Relaxed structures from a DFT study of Si at the Σ9 (114)[1-10] symmetric tilt grain boundary in fcc Cu

They can include metastable forms and reference structures, such as a clean host or a free molecule. Learned potentials proposed many of the starting structures, and made any amorphous part.

A bicrystal and its third vector (Cu215Si), relaxed in r2SCAN:
216
Lattice="10.1135 0 0 5.0567 10.727 -0.0017 0 -0.0037 22.9212" pbc="T T T"
Cu 5.692 7.977 0.035
Cu 8.22 7.975 0.033
Cu 10.749 7.976 0.035
Cu 13.277 7.975 0.033
Cu 3.164 4.634 0.601
Cu 5.692 4.633 0.603
Cu 8.22 4.634 0.601
Cu 10.749 4.633 0.6
Cu 0.635 0.577 1.01
Cu 3.163 0.578 1.011
Cu 5.692 0.578 1.013
Cu 8.221 0.577 1.011
Cu 4.429 6.593 1.579
Cu 6.955 6.593 1.579
Cu 9.484 6.59 1.578
Cu 12.014 6.59 1.578
Cu 4.429 9.204 2
Cu 6.955 9.204 2
Cu 9.483 9.205 2
Cu 12.014 9.205 2
Cu 3.162 2.74 2.141
Cu 5.692 2.741 2.143
Cu 8.222 2.74 2.141
Cu 10.749 2.739 2.142
Cu 3.164 5.025 3.021
Cu 5.692 5.027 3.022
Cu 8.22 5.025 3.021
Cu 10.749 5.024 3.019
Cu 1.899 0.826 3.149
Cu 4.427 0.827 3.149
Cu 6.957 0.827 3.149
Cu 9.486 0.826 3.149
Cu 5.692 7.459 3.57
Cu 8.219 7.458 3.565
Cu 10.749 7.459 3.562
Cu 13.278 7.458 3.565
Cu 1.899 3.252 4.217
Cu 4.427 3.254 4.216
Cu 6.957 3.254 4.216
Cu 9.485 3.252 4.217
Cu 5.692 9.753 4.292
Cu 8.219 9.753 4.288
Cu 10.749 9.753 4.287
Cu 13.279 9.753 4.288
Cu 4.427 5.73 5.036
Cu 6.958 5.73 5.036
Cu 9.486 5.726 5.033
Cu 12.012 5.726 5.033
Cu 3.163 1.399 5.23
Cu 5.692 1.401 5.23
Cu 8.221 1.399 5.23
Cu 10.749 1.398 5.233
Cu 4.428 8.04 5.734
Cu 6.957 8.04 5.734
Cu 9.482 8.039 5.724
Cu 12.016 8.039 5.724
Cu 10.749 3.945 6.234
Cu 3.163 3.952 6.232
Cu 5.692 3.951 6.23
Cu 8.222 3.952 6.232
Cu 6.958 10.35 6.432
Cu 14.54 10.35 6.432
Cu 9.484 10.351 6.426
Cu 12.014 10.351 6.426
Cu 1.903 2.091 7.249
Cu 4.427 2.098 7.243
Cu 6.957 2.098 7.243
Cu 9.481 2.091 7.249
Cu 3.16 6.329 7.177
Cu 5.692 6.327 7.175
Cu 8.224 6.329 7.177
Cu 10.749 6.328 7.171
Cu 5.692 8.619 7.897
Cu 8.222 8.62 7.9
Cu 10.749 8.629 7.871
Cu 13.276 8.62 7.9
Cu 4.427 4.529 8.311
Cu 6.957 4.529 8.311
Cu 9.486 4.527 8.313
Cu 12.012 4.527 8.313
Cu 0.636 0.32 8.442
Cu 3.176 0.316 8.45
Cu 5.692 0.328 8.44
Cu 8.208 0.316 8.45
Cu 3.165 2.611 9.318
Cu 5.692 2.622 9.313
Cu 8.22 2.611 9.318
Cu 10.749 2.602 9.315
Cu 4.425 6.877 9.462
Cu 6.959 6.877 9.462
Cu 9.491 6.871 9.465
Cu 12.007 6.871 9.465
Cu 6.96 9.489 9.886
Cu 9.507 9.466 9.902
Cu 11.992 9.466 9.902
Cu 14.538 9.489 9.886
Cu 10.749 4.749 10.448
Cu 5.693 4.777 10.449
Cu 3.168 4.772 10.452
Cu 8.218 4.772 10.452
Cu 0.636 0.72 10.862
Cu 3.165 0.72 10.861
Cu 5.692 0.741 10.854
Cu 8.22 0.72 10.861
Cu 5.692 8.108 11.429
Cu 8.223 8.106 11.436
Cu 13.275 8.106 11.436
Cu 1.901 2.733 11.498
Cu 4.427 2.74 11.499
Cu 6.958 2.74 11.499
Cu 9.484 2.733 11.498
Si 10.749 8.1 11.45
Cu 9.498 6.1 12.045
Cu 12.001 6.1 12.045
Cu 4.429 6.09 12.059
Cu 6.956 6.09 12.059
Cu 6.958 10.145 12.477
Cu 9.494 10.144 12.474
Cu 12.004 10.144 12.474
Cu 14.54 10.145 12.477
Cu 3.16 4.136 13.031
Cu 5.692 4.13 13.036
Cu 8.225 4.136 13.031
Cu 10.749 4.126 13.035
Cu 3.167 1.512 13.461
Cu 5.692 1.518 13.465
Cu 8.218 1.512 13.461
Cu 10.749 1.511 13.464
Cu 4.428 7.981 13.608
Cu 6.956 7.981 13.608
Cu 9.493 7.983 13.605
Cu 12.005 7.983 13.605
Cu 4.427 5.695 14.476
Cu 6.958 5.695 14.476
Cu 9.485 5.691 14.478
Cu 12.013 5.691 14.478
Cu 5.692 9.892 14.613
Cu 8.22 9.894 14.613
Cu 10.749 9.903 14.625
Cu 13.278 9.894 14.613
Cu 1.9 3.257 15.022
Cu 4.426 3.262 15.021
Cu 6.959 3.262 15.021
Cu 9.484 3.257 15.022
Cu 5.692 7.462 15.679
Cu 8.224 7.464 15.675
Cu 10.749 7.46 15.686
Cu 13.274 7.464 15.675
Cu 1.899 0.965 15.752
Cu 4.425 0.971 15.754
Cu 6.959 0.97 15.754
Cu 9.486 0.965 15.752
Cu 3.165 4.986 16.49
Cu 5.692 4.988 16.488
Cu 8.22 4.986 16.49
Cu 10.749 4.983 16.491
Cu 4.428 9.315 16.691
Cu 6.956 9.315 16.691
Cu 9.483 9.317 16.693
Cu 12.014 9.317 16.693
Cu 3.162 2.676 17.192
Cu 5.692 2.678 17.189
Cu 8.222 2.676 17.192
Cu 10.749 2.674 17.191
Cu 4.427 6.761 17.69
Cu 6.957 6.761 17.69
Cu 9.483 6.759 17.694
Cu 12.014 6.759 17.694
Cu 0.635 0.363 17.891
Cu 3.163 0.364 17.89
Cu 5.692 0.365 17.888
Cu 8.221 0.364 17.89
Cu 4.428 4.386 18.63
Cu 6.956 4.386 18.63
Cu 9.484 4.385 18.63
Cu 12.013 4.385 18.63
Cu 5.692 8.613 18.704
Cu 8.22 8.614 18.704
Cu 10.749 8.613 18.702
Cu 13.277 8.614 18.704
Cu 1.899 2.091 19.358
Cu 4.428 2.091 19.357
Cu 6.956 2.091 19.357
Cu 9.485 2.091 19.358
Cu 3.165 6.184 19.772
Cu 5.692 6.185 19.77
Cu 8.219 6.183 19.772
Cu 10.749 6.184 19.771
Cu 6.956 10.383 19.902
Cu 9.485 10.384 19.902
Cu 12.012 10.384 19.902
Cu 14.541 10.383 19.902
Cu 4.428 8.096 20.777
Cu 6.956 8.096 20.777
Cu 9.485 8.096 20.776
Cu 12.013 8.096 20.776
Cu 3.164 3.836 20.918
Cu 5.692 3.836 20.918
Cu 8.22 3.835 20.918
Cu 10.749 3.835 20.917
Cu 0.635 1.218 21.346
Cu 3.163 1.22 21.346
Cu 5.692 1.22 21.346
Cu 8.221 1.22 21.346
Cu 4.429 5.932 21.908
Cu 6.955 5.932 21.908
Cu 9.485 5.932 21.907
Cu 12.013 5.932 21.907
Cu 6.956 9.985 22.322
Cu 9.484 9.986 22.322
Cu 12.013 9.986 22.322
Cu 14.541 9.985 22.322
Cu 1.899 2.612 22.883
Cu 4.428 2.611 22.884
Cu 6.956 2.611 22.884
Cu 9.485 2.612 22.883

A bicrystal and its third vector (Cu53Si), relaxed in r2SCAN:
54
Lattice="2.5284 0 -0.0001 0 10.727 0.0015 -0.0009 0.0033 22.9576" pbc="T T T"
Cu 0.634 7.977 0.025
Cu 0.634 4.64 0.602
Cu 0.634 0.576 1.013
Cu 1.898 6.599 1.579
Cu 1.898 9.201 1.999
Cu 0.633 2.746 2.146
Cu 0.634 5.032 3.029
Cu 1.898 0.831 3.15
Cu 0.634 7.459 3.572
Cu 1.898 3.255 4.223
Cu 0.633 9.756 4.288
Cu 1.898 5.726 5.05
Cu 0.633 1.4 5.238
Cu 1.898 8.041 5.736
Cu 0.633 3.94 6.248
Cu 1.898 10.351 6.438
Cu 0.634 6.324 7.191
Cu 1.898 2.076 7.265
Cu 0.633 8.621 7.894
Cu 1.898 4.522 8.327
Cu 0.633 0.295 8.472
Cu 0.634 2.602 9.326
Cu 1.899 6.866 9.487
Cu 1.897 9.432 9.95
Cu 0.633 4.744 10.468
Cu 0.632 0.737 10.87
Cu 1.897 2.735 11.523
Si 0.633 8.128 11.494
Cu 1.898 6.137 12.032
Cu 1.896 10.171 12.506
Cu 0.633 4.159 13.039
Cu 0.633 1.54 13.489
Cu 1.897 8.009 13.626
Cu 1.897 5.709 14.491
Cu 0.633 9.926 14.656
Cu 1.897 3.284 15.033
Cu 0.633 7.479 15.705
Cu 1.897 0.998 15.781
Cu 0.633 5.007 16.509
Cu 1.897 9.335 16.722
Cu 0.632 2.7 17.215
Cu 1.897 6.778 17.722
Cu 0.633 0.385 17.915
Cu 1.897 4.405 18.657
Cu 0.633 8.633 18.733
Cu 1.896 2.112 19.384
Cu 0.632 6.202 19.803
Cu 1.897 10.405 19.93
Cu 1.897 8.116 20.804
Cu 0.632 3.85 20.948
Cu 0.632 1.24 21.379
Cu 1.896 5.947 21.939
Cu 1.897 10.005 22.352
Cu 1.896 2.626 22.926
